First-principles data

r²SCAN+rVV10 predicts that the etch step (*Ge)(*GeH)Ge(OH)2 + H2O(g) + H2O(g) → (*Ge)Ge(OH)3 + *GeH2 + H2O(g) (H2O breaking the Ge-Ge chain bond, with a second H2O as the proton's relay; once the site has reacted with 1 H2O) on (110)-oriented germanium in which every top surface atom carries one H atom (lateral cell size: 1.36 nm²) (remark: its k-points omit Γ, so the gap may be too wide) has a highest occupied level of the slab relative to the vacuum level before reaction of -5.01 eV, a pre-reaction lowest unoccupied energy level of the slab with respect to vacuum of -2.98 eV, a slab HOMO energy vs. vacuum after reaction, with any gas-phase product removed of -5.02 eV and an E_LUMO − E_vac of the slab (after the step, any gaseous product desorbed) of -3.47 eV.